ordered Ge0.5Si0.5O2 (space group No. 9) | DFT (PBE) | length of lattice vector a: 5.118 Å | lattice parameter b: 8.870 Å | unit-cell parameter c: 8.499 Å | mass density: 2.837 g/cm³ | average nearest-neighbor distance ⟨dNN⟩: 1.651 Å | lattice angle β of the conventional cell: 91.76 deg
rock-salt AgBr (space group Fm-3m) | DFT (PBE) | length of lattice vector a: 5.842 Å | mass density: 6.255 g/cm³ | average nearest-neighbor distance ⟨dNN⟩: 2.921 Å | shortest interatomic distance: 2.921 Å [measured: a = 5.78 Å (cubic), density 6.477 g/cm³]
ZrSeTe (space group No. 156) | PBE+D3(BJ) | length of lattice vector a: 3.791 Å | unit-cell parameter c: 6.326 Å | mass density: 6.280 g/cm³ | average nearest-neighbor distance ⟨dNN⟩: 2.745 Å | mean interlayer spacing ⟨d⟩: 6.326 Å
Ta2F (space group No. 69), S-on-F substitution (S(F)), 1-in-12 replacement | DFT (r2SCAN) | length of lattice vector a: 3.373 Å | lattice parameter b: 4.349 Å | unit-cell parameter c: 13.21 Å | mean dopant-site bond length (CN = 2): 2.282 Å | per-atom volume change ΔV/V0: 1.172 %
In2Ga2P3As (space group Pmm2) | DFT (PBEsol) | length of lattice vector a: 4.022 Å | lattice parameter b: 8.074 Å | unit-cell parameter c: 5.734 Å
ordered In0.25Ga0.75Se0.75S0.25 (space group No. 156), P-on-Se substitution (P(Se)) (site 3 of 3), 1-in-12 replacement | PBE+D3(BJ) | length of lattice vector a: 3.798 Å | unit-cell parameter c: 15.52 Å | mean dopant-site bond length (CN = 3): 2.333 Å | per-atom volume change ΔV/V0: -1.966 %
ordered Mg0.5Zn0.5O (space group No. 160), +3% biaxial strain in the (0001) plane ({111} of the parent cubic lattice) | DFT (PBE) | length of lattice vector a: 3.369 Å | unit-cell parameter c: 15.57 Å
ordered Sn0.5Ge0.5O2 (space group No. 109) | DFT (PBEsol) | length of lattice vector a: 6.528 Å | unit-cell parameter c: 6.106 Å | mass density: 6.519 g/cm³ | average nearest-neighbor distance ⟨dNN⟩: 1.914 Å | average distance between Ge and its 6 nearest neighbours: 1.930 Å
ordered WS1.25Se0.75 (space group No. 6), vanadium-on-W substitution (site 3 of 4), 12.5% V doping | r2SCAN+D3(BJ) | length of lattice vector a: 5.577 Å | lattice parameter b: 3.222 Å | unit-cell parameter c: 12.58 Å | mean dopant-site bond length (CN = 6): 2.401 Å | per-atom volume change ΔV/V0: -0.738 %
SnTl2Cl6 (space group No. 225) | DFT (PBE) | length of lattice vector a: 10.28 Å | mass density: 4.531 g/cm³ | average nearest-neighbor distance ⟨dNN⟩: 2.729 Å | shortest interatomic distance: 2.470 Å [measured: a = 9.97 Å (K2PtCl6 type)]
MoNb2TiSi8 (space group No. 21), Bi-on-Si substitution (Bi(Si)) (next to 1 Mo, 2 Nb, 9 Si and 2 Ti), 6.25% Bi doping | DFT (r2SCAN) | length of lattice vector a: 8.504 Å | lattice parameter b: 8.702 Å | unit-cell parameter c: 4.791 Å | mean dopant-site bond length (CN = 14): 2.952 Å | per-atom volume change ΔV/V0: 4.318 %
NiRuHf2 (space group No. 123) | DFT (PBEsol) | length of lattice vector a: 3.173 Å | unit-cell parameter c: 6.389 Å | mass density: 13.34 g/cm³ | average nearest-neighbor distance ⟨dNN⟩: 2.747 Å | shortest interatomic distance: 2.740 Å
InTlN2 (space group No. 156) | DFT (PBEsol) | length of lattice vector a: 3.598 Å | unit-cell parameter c: 11.68 Å
BiCu2Sb (space group No. 187), Cd-on-Bi substitution (Cd(Bi)), biaxial ε∥ = -2% on (0001), 25% Cd | DFT (PBE) | length of lattice vector a: 4.224 Å | unit-cell parameter c: 5.217 Å | mean dopant-site bond length (CN = 6): 2.754 Å | per-atom volume change ΔV/V0: -1.874 %
Heusler Co2MnSi, Fe-on-Co substitution (Fe(Co)), 25% Fe doping | DFT-LDA | length of lattice vector a: 5.501 Å | mean dopant-site bond length (CN = 8): 2.379 Å | per-atom volume change ΔV/V0: -0.663 %
Bi2Sn4Se7 (space group No. 12) | DFT (PBE) | length of lattice vector a: 13.61 Å | lattice parameter b: 6.007 Å | unit-cell parameter c: 9.541 Å | lattice angle β of the conventional cell: 99.21 deg
ordered In0.2Ga0.4Al0.4Sb (space group No. 8) | DFT (PBEsol) | length of lattice vector a: 7.615 Å | lattice parameter b: 4.396 Å | unit-cell parameter c: 18.14 Å
ordered InSb0.5As0.5 (space group No. 115), Sn-on-In substitution (Sn(In)), 1-in-16 replacement | DFT (PBEsol) | length of lattice vector a: 4.471 Å | unit-cell parameter c: 6.322 Å | mean dopant-site bond length (CN = 4): 2.755 Å | per-atom volume change ΔV/V0: 0.733 %
Bi4Te2Se (space group No. 166) | PBE+D3(BJ) | length of lattice vector a: 4.387 Å | unit-cell parameter c: 40.89 Å
ScYSi2O7 (space group No. 5), Bi-on-Si substitution (Bi(Si)), 1-in-6 replacement | DFT (r2SCAN) | length of lattice vector a: 6.779 Å | lattice parameter b: 8.816 Å | unit-cell parameter c: 4.795 Å | mean dopant-site bond length (CN = 4): 2.060 Å | per-atom volume change ΔV/V0: 4.429 %
TaHfTe4 (space group No. 10), Bi-on-Te substitution (Bi(Te)) (next to 2 Hf and 1 Ta), 1-in-16 replacement | r2SCAN+D3(BJ) | length of lattice vector a: 6.625 Å | lattice parameter b: 3.817 Å | unit-cell parameter c: 6.800 Å | mean dopant-site bond length (CN = 3): 2.928 Å | per-atom volume change ΔV/V0: 0.073 %
Ga2AlP3 (space group Imm2) | DFT (r2SCAN) | length of lattice vector a: 3.861 Å | lattice parameter b: 11.58 Å | unit-cell parameter c: 5.455 Å
ordered Hf1.5Ti0.5N (space group No. 9), Bi-on-Ti substitution (Bi(Ti)), 1-in-6 replacement | DFT (PBE) | length of lattice vector a: 6.407 Å | lattice parameter b: 11.00 Å | unit-cell parameter c: 6.050 Å | mean dopant-site bond length (CN = 3): 2.605 Å | per-atom volume change ΔV/V0: 1.960 %
ordered In0.5Ga0.5S (space group No. 160) | PBE+D3(BJ) | length of lattice vector a: 3.724 Å | unit-cell parameter c: 23.70 Å | mass density: 4.353 g/cm³ | average nearest-neighbor distance ⟨dNN⟩: 2.442 Å | mean interlayer spacing ⟨d⟩: 7.900 Å